Simulation summary

| compound | case | method | remark | result |
|---|---|---|---|---|
| gas-phase reaction Al(CH3CH(CH3)O)(CH3)2 + SiF(OSiH3)3 → Al(CH3CH(CH3)O)(CH3)F + Si(CH3)(OSiH3)3 | second reactant: a molecular model of a fluoride; surface modeled: silica | transition-state theory with Eckart tunneling on PBE0-D3(BJ)//ωB97X-D3(BJ) | not checked against measurements; a lower saddle may exist | log₁₀[k∞(100 °C)/(cm³ molec⁻¹ s⁻¹)] -25.1; log₁₀[k∞(200 °C)/(cm³ molec⁻¹ s⁻¹)] -23.6; log₁₀[k∞(300 °C)/(cm³ molec⁻¹ s⁻¹)] -22.6; log₁₀[k∞(400 °C)/(cm³ molec⁻¹ s⁻¹)] -21.8 |
| gas-phase ligand exchange Ta((CH3)3CN)(N(CH3)2)3 + Al(CH3)3 → Ta((CH3)3CN)(N(CH3)2)2(CH3) + Al(N(CH3)2)(CH3)2 | - | transition-state theory with Eckart tunneling on PW6B95-D3(BJ)//ωB97X-D3(BJ) | not checked against measurements; overstated, as the saddle lies below the reactants; the pair may be trapped as a complex | log₁₀[k∞(100 °C)/(cm³ molec⁻¹ s⁻¹)] -13.6; log₁₀[k∞(200 °C)/(cm³ molec⁻¹ s⁻¹)] -14.4; log₁₀[k∞(300 °C)/(cm³ molec⁻¹ s⁻¹)] -14.8; log₁₀[k∞(400 °C)/(cm³ molec⁻¹ s⁻¹)] -15.0 |
| vapor-phase GeH₂ insertion into a bond of RhH(CO)₄ producing Rh(GeH₃)(CO)₄ | - | transition-state theory with Eckart tunneling on PW6B95-D3(BJ)//ωB97X-D3(BJ) | the same calculation in ωB97M-V missed its lab check on rates; a lower saddle may exist; overstated, as the saddle lies below the reactants; may be far slower at low pressure | log₁₀[k∞(100 °C)/(cm³ molec⁻¹ s⁻¹)] -9.5; log₁₀[k∞(200 °C)/(cm³ molec⁻¹ s⁻¹)] -9.6; log₁₀[k∞(300 °C)/(cm³ molec⁻¹ s⁻¹)] -9.9; log₁₀[k∞(400 °C)/(cm³ molec⁻¹ s⁻¹)] -10.3 |
| the gas-phase protolysis YCp3 + HCOOH → Y(HCOO)Cp2 + CpH | - | transition-state theory with Eckart tunneling on ωB97M-V//ωB97X-D3(BJ) | this method missed its lab check on rates; overstated, as the saddle lies below the reactants | log₁₀[k∞(100 °C)/(cm³ molec⁻¹ s⁻¹)] -11.5; log₁₀[k∞(200 °C)/(cm³ molec⁻¹ s⁻¹)] -12.1; log₁₀[k∞(300 °C)/(cm³ molec⁻¹ s⁻¹)] -12.5; log₁₀[k∞(400 °C)/(cm³ molec⁻¹ s⁻¹)] -12.7 |
| the gas-phase ligand exchange Ni(acac)2 + Al(CH3)3 → Ni(acac)(CH3) + Al(acac)(CH3)2 | acac: acetylacetonate | transition-state theory with Eckart tunneling on ωB97M-V//ωB97X-D3(BJ) | not checked against measurements; a ground state's spin is unsure; overstated, as the saddle lies below the reactants | log₁₀[k∞(100 °C)/(cm³ molec⁻¹ s⁻¹)] -10.3; log₁₀[k∞(200 °C)/(cm³ molec⁻¹ s⁻¹)] -11.5; log₁₀[k∞(300 °C)/(cm³ molec⁻¹ s⁻¹)] -12.4; log₁₀[k∞(400 °C)/(cm³ molec⁻¹ s⁻¹)] -12.9 |
| protonolysis reaction NbCl₄I(g) + HI(g) → NbCl₃I₂(g) + HCl(g) | - | transition-state theory with Eckart tunneling on PBE0-D3(BJ)//ωB97X-D3(BJ) | the same calculation in ωB97M-V missed its lab check on rates | log₁₀[k∞(100 °C)/(cm³ molec⁻¹ s⁻¹)] -16.1; log₁₀[k∞(200 °C)/(cm³ molec⁻¹ s⁻¹)] -15.6; log₁₀[k∞(300 °C)/(cm³ molec⁻¹ s⁻¹)] -15.2; log₁₀[k∞(400 °C)/(cm³ molec⁻¹ s⁻¹)] -14.9 |
| vapor-phase conversion of SiH₂I₂ and Al(C₂H₅)₃ into SiH₂ICH₂CH₃ and Al(C₂H₅)₂I by exchange of ligands | - | transition-state theory with Eckart tunneling on PW6B95-D3(BJ)//ωB97X-D3(BJ) | not checked against measurements | log₁₀[k∞(100 °C)/(cm³ molec⁻¹ s⁻¹)] -21.7; log₁₀[k∞(200 °C)/(cm³ molec⁻¹ s⁻¹)] -20.6; log₁₀[k∞(300 °C)/(cm³ molec⁻¹ s⁻¹)] -19.8; log₁₀[k∞(400 °C)/(cm³ molec⁻¹ s⁻¹)] -19.2 |
| vapor-phase conversion of MoF₅ and SiH₂Cl₂ into MoHF₄ and SiHCl₂F by exchange of ligands | - | transition-state theory with Eckart tunneling on r²SCAN-D4//ωB97X-D3(BJ) (ωB97X-V for some structures) | not checked against measurements | log₁₀[k∞(100 °C)/(cm³ molec⁻¹ s⁻¹)] -19.8; log₁₀[k∞(200 °C)/(cm³ molec⁻¹ s⁻¹)] -18.9; log₁₀[k∞(300 °C)/(cm³ molec⁻¹ s⁻¹)] -18.2; log₁₀[k∞(400 °C)/(cm³ molec⁻¹ s⁻¹)] -17.7 |
| gas-phase reaction in which the acetylacetonate complex Ir(acac)(CO)₂ oxidatively adds GeH₄ to afford IrH(GeH₃)(acac)(CO)₂ | acac: acetylacetonate | transition-state theory with Eckart tunneling on r²SCAN-D4//ωB97X-D3(BJ) | the same calculation in ωB97M-V missed its lab check on rates; may be far slower at low pressure | log₁₀[k∞(100 °C)/(cm³ molec⁻¹ s⁻¹)] -22.8; log₁₀[k∞(200 °C)/(cm³ molec⁻¹ s⁻¹)] -20.8; log₁₀[k∞(300 °C)/(cm³ molec⁻¹ s⁻¹)] -19.5; log₁₀[k∞(400 °C)/(cm³ molec⁻¹ s⁻¹)] -18.6 |
| gas-phase Al(CH₃CH(CH₃)O)(CH₃)(OH) + H₂O → Al(CH₃CH(CH₃)O)(OH)₂ + CH₄ | - | transition-state theory with Eckart tunneling on PW6B95-D3(BJ)//ωB97X-D3(BJ) | the same calculation in ωB97M-V missed its lab check on rates | log₁₀[k∞(100 °C)/(cm³ molec⁻¹ s⁻¹)] -14.1; log₁₀[k∞(200 °C)/(cm³ molec⁻¹ s⁻¹)] -14.0; log₁₀[k∞(300 °C)/(cm³ molec⁻¹ s⁻¹)] -13.9; log₁₀[k∞(400 °C)/(cm³ molec⁻¹ s⁻¹)] -13.8 |
| gas-phase protolysis Pt(CH3)2(cod) + PH3 → Pt(CH3)(PH2)(cod) + CH4 | cod: 1,5-cyclooctadiene | transition-state theory with Eckart tunneling on PBE0-D3(BJ)//ωB97X-D3(BJ) | the same calculation in ωB97M-V missed its lab check on rates | log₁₀[k∞(100 °C)/(cm³ molec⁻¹ s⁻¹)] -27.3; log₁₀[k∞(200 °C)/(cm³ molec⁻¹ s⁻¹)] -24.6; log₁₀[k∞(300 °C)/(cm³ molec⁻¹ s⁻¹)] -22.8; log₁₀[k∞(400 °C)/(cm³ molec⁻¹ s⁻¹)] -21.5 |
| the gas-phase reaction Hf(CH3)2Cp2 + SiCl(OSiH3)3 → Hf(CH3)2CpCl + Si(OSiH3)3(cyclo[CHCHCHCHCH]) | second reactant: a molecular model of a chloride; surface modeled: silica | transition-state theory with Eckart tunneling on r²SCAN-D4//ωB97X-D3(BJ) | not checked against measurements | log₁₀[k∞(100 °C)/(cm³ molec⁻¹ s⁻¹)] -38.8; log₁₀[k∞(200 °C)/(cm³ molec⁻¹ s⁻¹)] -34.2; log₁₀[k∞(300 °C)/(cm³ molec⁻¹ s⁻¹)] -31.2; log₁₀[k∞(400 °C)/(cm³ molec⁻¹ s⁻¹)] -29.1 |
| gas-phase oxidative addition of HI to RuCl₂(CO)₂ to form RuHCl₂I(CO)₂ | - | transition-state theory with Eckart tunneling on PW6B95-D3(BJ)//ωB97X-D3(BJ) | the same calculation in ωB97M-V missed its lab check on rates; one step's saddle wasn't found in DFT; may be far slower at low pressure | log₁₀[k∞(100 °C)/(cm³ molec⁻¹ s⁻¹)] -21.1; log₁₀[k∞(200 °C)/(cm³ molec⁻¹ s⁻¹)] -19.4; log₁₀[k∞(300 °C)/(cm³ molec⁻¹ s⁻¹)] -18.2; log₁₀[k∞(400 °C)/(cm³ molec⁻¹ s⁻¹)] -17.4 |
| gas-phase oxidative addition of H₂S to PtCl₂(CO) to form PtH(SH)Cl₂(CO) | - | transition-state theory with Eckart tunneling on PBE0-D3(BJ)//ωB97X-D3(BJ) | the same calculation in ωB97M-V missed its lab check on rates; overstated, as the saddle lies below the reactants; may be far slower at low pressure; the pair may be trapped as a complex | log₁₀[k∞(100 °C)/(cm³ molec⁻¹ s⁻¹)] -10.6; log₁₀[k∞(200 °C)/(cm³ molec⁻¹ s⁻¹)] -11.2; log₁₀[k∞(300 °C)/(cm³ molec⁻¹ s⁻¹)] -11.6; log₁₀[k∞(400 °C)/(cm³ molec⁻¹ s⁻¹)] -11.8 |
| vapor-phase conversion of ZrF₄ and SiH₂I₂ into ZrF₃I and SiH₂FI by exchange of ligands | - | transition-state theory with Eckart tunneling on PW6B95-D3(BJ)//ωB97X-D3(BJ) | not checked against measurements | log₁₀[k∞(100 °C)/(cm³ molec⁻¹ s⁻¹)] -19.2; log₁₀[k∞(200 °C)/(cm³ molec⁻¹ s⁻¹)] -18.2; log₁₀[k∞(300 °C)/(cm³ molec⁻¹ s⁻¹)] -17.5; log₁₀[k∞(400 °C)/(cm³ molec⁻¹ s⁻¹)] -17.1 |
| gas-phase protolysis Sc(Me-amd)3 + N2H4 → Sc(Me-amd)2(NH2NH) + HMe-amd | HMe-amd: N,N'-dimethylacetamidine, Me-amd: N,N'-dimethylacetamidinate | transition-state theory with Eckart tunneling on PBE0-D3(BJ)//ωB97X-D3(BJ) | the same calculation in ωB97M-V missed its lab check on rates; overstated, as the saddle lies below the reactants | log₁₀[k∞(100 °C)/(cm³ molec⁻¹ s⁻¹)] -14.6; log₁₀[k∞(200 °C)/(cm³ molec⁻¹ s⁻¹)] -13.0; log₁₀[k∞(300 °C)/(cm³ molec⁻¹ s⁻¹)] -12.9; log₁₀[k∞(400 °C)/(cm³ molec⁻¹ s⁻¹)] -13.1 |
| gas-phase protolysis Pt(CH3)3Cp + HI → Pt(CH3)3I + CpH | - | transition-state theory with Eckart tunneling on ωB97M-V//ωB97X-D3(BJ) | this method missed its lab check on rates | log₁₀[k∞(100 °C)/(cm³ molec⁻¹ s⁻¹)] -25.9; log₁₀[k∞(200 °C)/(cm³ molec⁻¹ s⁻¹)] -23.4; log₁₀[k∞(300 °C)/(cm³ molec⁻¹ s⁻¹)] -21.8; log₁₀[k∞(400 °C)/(cm³ molec⁻¹ s⁻¹)] -20.6 |
| formation of Mo(SiH₃O)(SiH₃)Cl₃ from MoOCl₃ and Si₂H₆ via gas-phase addition | - | transition-state theory with Eckart tunneling on CCSD(T)//ωB97X-D3(BJ) (ωB97X-V for some structures) | not checked against measurements; may be far slower at low pressure; its basis overbinds saddles with such heavy atoms, so the barrier is probably too low | log₁₀[k∞(100 °C)/(cm³ molec⁻¹ s⁻¹)] -26.9; log₁₀[k∞(200 °C)/(cm³ molec⁻¹ s⁻¹)] -24.5; log₁₀[k∞(300 °C)/(cm³ molec⁻¹ s⁻¹)] -22.9; log₁₀[k∞(400 °C)/(cm³ molec⁻¹ s⁻¹)] -21.7 |
| protonolysis reaction Nb(CH₃)₃Cl₂(g) + HI(g) → Nb(CH₃)₂Cl₂I(g) + CH₄(g) | - | transition-state theory with Eckart tunneling on r²SCAN-D4//ωB97X-D3(BJ) | the same calculation in ωB97M-V missed its lab check on rates | log₁₀[k∞(100 °C)/(cm³ molec⁻¹ s⁻¹)] -17.5; log₁₀[k∞(200 °C)/(cm³ molec⁻¹ s⁻¹)] -16.7; log₁₀[k∞(300 °C)/(cm³ molec⁻¹ s⁻¹)] -16.1; log₁₀[k∞(400 °C)/(cm³ molec⁻¹ s⁻¹)] -15.7 |
| gas-phase addition of SiH₂Cl₂ to Nb((CH₃)₃CN)(N(CH₃)₂)3 giving Nb(SiH₂ClNC(CH₃)₃)(N(CH₃)₂)3Cl | - | transition-state theory with Eckart tunneling on ωB97M-V//ωB97X-D3(BJ) | not checked against measurements; a far lower saddle may exist; overstated, as the saddle lies below the reactants; may be far slower at low pressure | log₁₀[k∞(100 °C)/(cm³ molec⁻¹ s⁻¹)] -15.9; log₁₀[k∞(200 °C)/(cm³ molec⁻¹ s⁻¹)] -15.9; log₁₀[k∞(300 °C)/(cm³ molec⁻¹ s⁻¹)] -15.9; log₁₀[k∞(400 °C)/(cm³ molec⁻¹ s⁻¹)] -15.9 |
| protonolysis reaction MoO₂(CH₃O)Br(g) + CH₃OH(g) → MoO₂(CH₃O)₂(g) + HBr(g) | - | transition-state theory with Eckart tunneling on CCSD(T)//ωB97X-D3(BJ) | the same calculation in ωB97M-V missed its lab check on rates; its basis overbinds saddles with such heavy atoms, so the barrier is probably too low | log₁₀[k∞(100 °C)/(cm³ molec⁻¹ s⁻¹)] -18.8; log₁₀[k∞(200 °C)/(cm³ molec⁻¹ s⁻¹)] -17.9; log₁₀[k∞(300 °C)/(cm³ molec⁻¹ s⁻¹)] -17.4; log₁₀[k∞(400 °C)/(cm³ molec⁻¹ s⁻¹)] -16.9 |
| the gas-phase protolysis SiCl3I + HI → SiCl2I2 + HCl | - | transition-state theory with Eckart tunneling on PBE0-D3(BJ)//ωB97X-D3(BJ) | the same calculation in ωB97M-V missed its lab check on rates | log₁₀[k∞(100 °C)/(cm³ molec⁻¹ s⁻¹)] -35.2; log₁₀[k∞(200 °C)/(cm³ molec⁻¹ s⁻¹)] -30.5; log₁₀[k∞(300 °C)/(cm³ molec⁻¹ s⁻¹)] -27.5; log₁₀[k∞(400 °C)/(cm³ molec⁻¹ s⁻¹)] -25.3 |
| reaction of CoCl₂ with Si₂H₆ to form Co(SiH₃)Cl and SiH₃Cl in the gas phase | - | transition-state theory with Eckart tunneling on CCSD(T)//ωB97X-D3(BJ) | not checked against measurements; its basis overbinds saddles with such heavy atoms, so the barrier is probably too low | log₁₀[k∞(100 °C)/(cm³ molec⁻¹ s⁻¹)] -24.8; log₁₀[k∞(200 °C)/(cm³ molec⁻¹ s⁻¹)] -22.3; log₁₀[k∞(300 °C)/(cm³ molec⁻¹ s⁻¹)] -20.7; log₁₀[k∞(400 °C)/(cm³ molec⁻¹ s⁻¹)] -19.5 |
| gas-phase protolysis WH2Cp2 + PH3 → WH2(PH2)Cp + CpH | - | transition-state theory with Eckart tunneling on r²SCAN-D4//ωB97X-D3(BJ) | the same calculation in ωB97M-V missed its lab check on rates | log₁₀[k∞(100 °C)/(cm³ molec⁻¹ s⁻¹)] -39.3; log₁₀[k∞(200 °C)/(cm³ molec⁻¹ s⁻¹)] -32.7; log₁₀[k∞(300 °C)/(cm³ molec⁻¹ s⁻¹)] -29.1; log₁₀[k∞(400 °C)/(cm³ molec⁻¹ s⁻¹)] -26.7 |
| protonolysis reaction SiH₂FN(CH₃)₂(g) + HF(g) → SiHF₂N(CH₃)₂(g) + H₂(g) | - | transition-state theory with Eckart tunneling on CCSD(T)//ωB97X-D3(BJ) | the same calculation in ωB97M-V missed its lab check on rates | log₁₀[k∞(100 °C)/(cm³ molec⁻¹ s⁻¹)] -29.0; log₁₀[k∞(200 °C)/(cm³ molec⁻¹ s⁻¹)] -25.7; log₁₀[k∞(300 °C)/(cm³ molec⁻¹ s⁻¹)] -23.5; log₁₀[k∞(400 °C)/(cm³ molec⁻¹ s⁻¹)] -21.9 |
| vapor-phase protonolysis of Nb(N(CH₃)₂)5 with H₂O₂, yielding Nb(N(CH₃)₂)4(OOH) + HN(CH₃)₂ | - | transition-state theory with Eckart tunneling on r²SCAN-D4//ωB97X-D3(BJ) | the same calculation in ωB97M-V missed its lab check on rates; part of the path wasn't followed, so the barrier may be higher; overstated, as the saddle lies below the reactants | log₁₀[k∞(100 °C)/(cm³ molec⁻¹ s⁻¹)] -10.0; log₁₀[k∞(200 °C)/(cm³ molec⁻¹ s⁻¹)] -11.0; log₁₀[k∞(300 °C)/(cm³ molec⁻¹ s⁻¹)] -11.7; log₁₀[k∞(400 °C)/(cm³ molec⁻¹ s⁻¹)] -12.2 |
| the gas-phase protolysis SiCl3OH + H2O → SiCl2(OH)2 + HCl | - | transition-state theory with Eckart tunneling on PBE0-D3(BJ)//ωB97X-D3(BJ) | the same calculation in ωB97M-V missed its lab check on rates; part of the path wasn't followed, so the barrier may be higher | log₁₀[k∞(100 °C)/(cm³ molec⁻¹ s⁻¹)] -23.5; log₁₀[k∞(200 °C)/(cm³ molec⁻¹ s⁻¹)] -21.5; log₁₀[k∞(300 °C)/(cm³ molec⁻¹ s⁻¹)] -20.2; log₁₀[k∞(400 °C)/(cm³ molec⁻¹ s⁻¹)] -19.3 |
| gas-phase silylation Co(Me-amd)2 + Si2H6 → Co(Me-amd)(SiH3) + SiH3N(C(CH3)(NCH3))(CH3) | Me-amd: N,N'-dimethylacetamidinate | transition-state theory with Eckart tunneling on PBE0-D3(BJ)//ωB97X-D3(BJ) | not checked against measurements | log₁₀[k∞(100 °C)/(cm³ molec⁻¹ s⁻¹)] -18.5; log₁₀[k∞(200 °C)/(cm³ molec⁻¹ s⁻¹)] -17.9; log₁₀[k∞(300 °C)/(cm³ molec⁻¹ s⁻¹)] -17.5; log₁₀[k∞(400 °C)/(cm³ molec⁻¹ s⁻¹)] -17.2 |
| protonolysis reaction RuH₂(PF₃)₄(g) + HCl(g) → RuHCl(PF₃)₄(g) + H₂(g) | - | transition-state theory with Eckart tunneling on ωB97M-V//ωB97X-D3(BJ) (ωB97X-V for some structures) | this method missed its lab check on rates | log₁₀[k∞(100 °C)/(cm³ molec⁻¹ s⁻¹)] -37.7; log₁₀[k∞(200 °C)/(cm³ molec⁻¹ s⁻¹)] -32.4; log₁₀[k∞(300 °C)/(cm³ molec⁻¹ s⁻¹)] -28.9; log₁₀[k∞(400 °C)/(cm³ molec⁻¹ s⁻¹)] -26.5 |
| gas-phase oxidative addition of CH₃OH to MoBr₄ to form MoH(CH₃O)Br₄ | - | transition-state theory with Eckart tunneling on PW6B95-D3(BJ)//ωB97X-D3(BJ) | the same calculation in ωB97M-V missed its lab check on rates; spin-contaminated; needs a change of spin, so may be far slower; may be far slower at low pressure | decadic logarithm of the infinite-pressure rate coefficient in cm³ s⁻¹ molecule⁻¹ for the singlet route at 100 °C -40.6; decadic logarithm of the infinite-pressure rate coefficient in cm³ s⁻¹ molecule⁻¹ for the singlet route at 200 °C -35.0; decadic logarithm of the infinite-pressure rate coefficient in cm³ s⁻¹ molecule⁻¹ for the singlet route at 300 °C -31.3; decadic logarithm of the infinite-pressure rate coefficient in cm³ s⁻¹ molecule⁻¹ for the singlet route at 400 °C -28.6 |
| protonolysis reaction Mo(OH)F₅(g) + H₂O(g) → Mo(OH)₂F₄(g) + HF(g) | - | transition-state theory with Eckart tunneling on PBE0-D3(BJ)//ωB97X-D3(BJ) | the same calculation in ωB97M-V missed its lab check on rates | log₁₀[k∞(100 °C)/(cm³ molec⁻¹ s⁻¹)] -22.0; log₁₀[k∞(200 °C)/(cm³ molec⁻¹ s⁻¹)] -20.4; log₁₀[k∞(300 °C)/(cm³ molec⁻¹ s⁻¹)] -19.4; log₁₀[k∞(400 °C)/(cm³ molec⁻¹ s⁻¹)] -18.6 |
| gas-phase abstraction Rh(C2H4)2(acac) + O → Rh(CH3C(O)CHC(CH2)O)(C2H4)2 + OH | acac: acetylacetonate | transition-state theory with Eckart tunneling on ωB97M-V//ωB97X-D3(BJ) | not checked against measurements | log₁₀[k∞(100 °C)/(cm³ molec⁻¹ s⁻¹)] -14.1; log₁₀[k∞(200 °C)/(cm³ molec⁻¹ s⁻¹)] -13.7; log₁₀[k∞(300 °C)/(cm³ molec⁻¹ s⁻¹)] -13.3; log₁₀[k∞(400 °C)/(cm³ molec⁻¹ s⁻¹)] -13.0 |